ZnAgMg (space group #187) by HSE06 => volume 18 Å³/atom
ordered Al0.75In0.25Se (space group #221), +0.8% uniaxial strain parallel to [110] by PET-MAD-S 1.6 (machine-learned potential) => volume 21 Å³/atom
lanthanum fluoride sulfide (space group #187) by RPA@r2SCAN => energy relative to the P4/nmm structure 73.96 meV/atom
MoKCs2F6 (space group #225) by LDA => net moment 0.3 μB/atom
Sc2Y2Se3S (space group #6) by HISS => density of states within about 0.2 eV of the Fermi level 0.104 states/eV per atom
MgRh5 (space group R32), -2.4% biaxial strain in the (0001) plane by HSE06 => volume 13 Å³/atom
Hg2SnGeP4 (space group I-4) by MS-B86bl => energy of formation 0.0 eV/atom
Ca3Cd2P4 (space group C2/m) by HISS => volume 22 Å³/atom
fluorite-type barium difluoride, CaF2-type starting structure by PET-MAD-S 1.6 (machine-learned potential) => mean lattice thermal conductivity at 300 K 8.308 W/(m K), mean lattice thermal conductivity at 300 K with a single isotope of each element 8.330 W/(m K); vs measured: thermal conductivity 0.109 W/(cm K) (single crystal, 305 K)
Hf2GaAl3 (space group R-3m) by HSE06 => volume 17 Å³/atom
CoZn2MnSe4 (space group #111) by HSE03 (remark: without LO-TO splitting) => top optical phonon 259 cm-1
ordered Sr0.5Ca0.5O (space group #123), external pressure of 4 GPa by AM05 => calculated smallest direct gap 3.230 eV
LaRu2In2B (space group P4/mmm) by r2SCAN => resistivity times mean free path, ρλ (along c) 27.53 10⁻¹⁶ Ω m²
Y2NiZnC (space group P4/mmm) by PBEsol => elastic constant C33 261.7 GPa, elastic constant C44 43.43 GPa, Drude plasma energy (mean over directions) 3.821 eV, Drude plasma energy (in the basal plane) 3.611 eV, Drude plasma energy (along c) 4.210 eV, resistivity times mean free path, ρλ (mean over directions) 13.64 10⁻¹⁶ Ω m²
Ni3Cr (space group #221), at the lattice parameters of CrIr3 by MACE-MPA-0 (machine-learned potential) => lowest optical phonon at the zone centre (negative if imaginary) 123.1 cm⁻¹
ordered In0.8Ga0.2P (space group #44) by PBEsol => volume 24 Å³/atom